Simulation summary

When Mg2Cu (Fm-3m) (on the lattice of Mg2Ni) is calculated with EAM (force field), the G_Hill is 3.08 GPa, the Young's modulus E in the Hill approximation is 9.01 GPa, the elastic stiffness constant C11 is 52.01 GPa, the elastic stiffness constant C12 is 33.89 GPa, the elastic stiffness constant C44 is 1.19 GPa and the Poisson's ratio from the Hill-averaged bulk and shear moduli is 0.462.
We ran PBEsol+DMFT on Fe2Ir2Co2GaSi (P-4m2) and found that its largest screened d-shell local moment in the paramagnetic phase is 2.604 μ_B and its largest instantaneous d-shell magnetic moment is 2.801 μ_B.
When tetragonal CrRh2In (I4/mmm) is calculated with PBEsol, the N(E) within ~0.4 eV of E_F is 0.899 states/eV per atom, the maximum local spin moment is 2.464 μ_B, the magnetocrystalline anisotropy energy (MAE, easy axis positive) is -0.185 meV atom⁻¹, the magnetocrystalline anisotropy constant K (K > 0 for an easy axis) is -2.023 MJ/m³ and the orbital moment m_orb of the most strongly magnetic element is -0.012 μ_B.
We ran PBEsol on cubic La3Cu4Si4 (I-43m) and found that its calculated density is 6.278 g/cm3, its mean NN distance is 2.532 angstrom, its lattice parameter a is 7.455 angstrom and its average nearest-neighbor distance at the 4-coordinate Si site is 2.410 angstrom.
When tetragonal Mo8Co (I4/mmm) is calculated with LDA, the N(E) within ~0.2 eV of E_F is 0.966 states/eV per atom, the spin polarisation near the Fermi level is -2.39 % and the maximum local spin moment is 1.428 μ_B.
We ran BEEF-vdW on tetragonal Ni10AlGaAs2 (I4/mmm) and found that its E_f is -0.32 eV per atom.
When CdTiO3 (Pnma) (+1.6% uniaxial strain along [001]) is calculated with r2SCAN, the onset energy of strong light absorption (abs. coeff. 10/μm) is 2.985 eV, the reflectivity R(λ = 589 nm) is 21.71 %, the 589 nm refractive index is 2.745, the optical extinction coefficient at a wavelength of 589 nm is 0.000, the 193 nm refractive index is 1.798 and the optical extinction coefficient at a wavelength of 193 nm is 1.187.
Measurements on unstrained Ag3PO4 (cubic H2_1, P-43n) find a refractive index of 1.975 (at 589 nm). We ran HSE06 on body-centered cubic trisilver phosphate (+1.6% uniaxial strain along [001]) and found that its onset energy of strong light absorption (abs. coeff. 10/μm) is 5.171 eV, its reflectivity R(λ = 589 nm) is 8.656 %, its 589 nm refractive index is 1.834, its optical extinction coefficient at a wavelength of 589 nm is 0.009, its 193 nm refractive index is 2.163 and its optical extinction coefficient at a wavelength of 193 nm is 0.459.
We ran WC on cubic TiCoPtAl (F-43m) and found that its maximum local spin moment is 1.127 μ_B, its magnetocrystalline anisotropy energy (MAE, easy axis positive) is 0.000 meV atom⁻¹, its magnetocrystalline anisotropy constant K (K > 0 for an easy axis) is 0.000 MJ/m³ and its orbital moment m_orb of the most strongly magnetic element is 0.033 μ_B.
When tetragonal Mn2IrNi3Ga2 (P-4m2) is calculated with SevenNet-l3i5 (machine-learned potential), the incompressibility is 142 GPa.
When monoclinic NaAgCo2O3 (C2/c) is calculated with PBE+U, the E_f is -1.10 eV per atom.
We ran MACE-MPA-0 (machine-learned potential) on cubic K2BiRuO6 (Fm-3m) (on the lattice of K2NbRuO6) and found that its incompressibility is 181 GPa.
We ran rev-vdW-DF2 on orthorhombic InB3N2P2 (Pmm2) (-3% biaxial strain in the (010) plane) and found that its reflectivity R(λ = 589 nm) is 35.22 %, its 589 nm refractive index is 3.291, its optical extinction coefficient at a wavelength of 589 nm is 1.381, its 193 nm refractive index is 2.405 and its optical extinction coefficient at a wavelength of 193 nm is 0.737.
When hexagonal TlLuTe2 (P6_3/mmc) is calculated with CAM-B3LYP+SOC, the V/N is 35.1 Å³/atom.
We ran PBEsol+U on tetragonal Mg2GdAg (I4/mmm) (at 4.5 GPa) and found that its V/N is 19.9 Å³/atom.
We ran r2SCAN on Cu8FeCo (Cmmm) and found that its V/N is 11.5 Å³/atom.
We ran r2SCAN on rhombohedral Ga3Al5P7As (R3m) (-0.75% biaxial strain in the (0001) plane) and found that its electron band mass is 0.35 mₑ.
We ran rVV10 on C12H16HgN2S8 (C2/m) and found that its min. optical phonon freq. at Γ (imag. as negative) is 11.73 1/cm.
We ran MACE-MPA-0 (machine-learned potential) on V2MoO8 (C2) (remark: doubtful: a label or description may not fit the structure that was computed) and found that its ΔE relative to the Cmm2 configuration is 14.93 meV atom⁻¹.
When hexagonal ReIr3 (P6_3/mmc) is calculated with HSE06, the V/N is 14.0 Å³/atom.
When orthorhombic In2STe2 (Imm2) is calculated with WC, the V/N is 31.6 Å³/atom.
We ran HSE06 on trigonal SrRh2S6 (P-31m) and found that its V/N is 19.7 Å³/atom.
When TiIr2 (Fd-3m) is calculated with PBEsol (remark: without LO-TO splitting), the highest optical phonon frequency at Γ is 293 1/cm.
We ran LDA on trigonal Hf2NbS5Te (P3m1) (remark: doubtful: it includes the strain energy of another functional's geometry) and found that its E_f is -1.32 eV per atom.
We ran LDA on monoclinic GaAl5P4As2 (Cm) (-2% biaxial strain in the (001) plane) and found that its electron band mass is 0.37 mₑ.
When tetragonal CsRbLi2Te2 (P4mm) is calculated with WC, the calculated lowest direct band-gap energy E_dir is 2.329 eV.
We ran LDA on cubic MgPd2Zn (Fm-3m) and found that its N(E) within ~0.2 eV of E_F is 0.406 states/eV per atom and its ⟨v_F⟩ is 7.325 10⁵ m/s.
When MgZrCoRh (P-42m) (on the lattice of MgZrRuRh) is calculated with PBEsol, the incompressibility is 122 GPa.
When rhombohedral Ba2CoB2O6 (R-3m) is calculated with r2SCAN, the E_f is -2.64 eV per atom.
When MnAl (τ, P4/mmm) is measured, the ordered moment is 1.94 μB (for Mn). When MnAl (Imma) (spins ferromagnetic) is calculated with PBEsol, the N(E) within ~0.4 eV of E_F is 0.893 states/eV per atom, the spin polarisation near the Fermi level is -38.80 % and the maximum local spin moment is 1.838 μ_B.
We ran PBEsol on Sr2ScRuO6 (P-1) and found that its E_f is -2.60 eV per atom.
We ran r2SCAN on TbPtAs (F-43m) and found that its magnetic moment is 2.00 μB/atom.